DFT results

Formula, System, Theory, Remark, Result
perovskite BaTiO3 with 1 Ti for Ba and 1 Ba vacancy in 8 formula units, "lowest arrangement found, stress-free, space group Pm, pseudocubic axes a ≤ b ≤ c", PBEsol on r²SCAN+rVV10 geometries, not checked against measurements, mean Born effective charge of Ba along a 2.68 e; mean Born effective charge of Ba along b 2.71 e; mean Born effective charge of Ba along c 2.98 e; mean Born effective charge of Ti along a 6.02 e; mean Born effective charge of Ti along b 6.04 e; mean Born effective charge of Ti along c 4.36 e
rutile-type TiO2 with 1 Ba and 2 Ta substituted on the Ti sublattice per 8-formula-unit cell, "lowest arrangement found, stress-free, space group Cm, the ideal rutile cell's axes a ≤ b", PBEsol on r²SCAN+rVV10 geometries, not checked against measurements; the rutile cell is probably only metastable; the rutile cell is partly reconstructed, mean Born effective charge of Ba along a 2.71 e; mean Born effective charge of Ba along b 2.71 e; mean Born effective charge of Ba along c 3.21 e; mean Born effective charge of O along a -2.42 e; mean Born effective charge of O along b -2.42 e; mean Born effective charge of O along c -3.01 e
Ruddlesden-Popper Ba2SnO4, "stress-free, space group I4/mmm, the ideal Ruddlesden-Popper cell's axes a ≤ b", PBEsol on r²SCAN+rVV10 geometries, not checked against measurements, mean Born effective charge of Ba along a 2.60 e; mean Born effective charge of Ba along b 2.60 e; mean Born effective charge of Ba along c 2.94 e; mean Born effective charge of Sn along a 4.43 e; mean Born effective charge of Sn along b 4.43 e; mean Born effective charge of Sn along c 3.58 e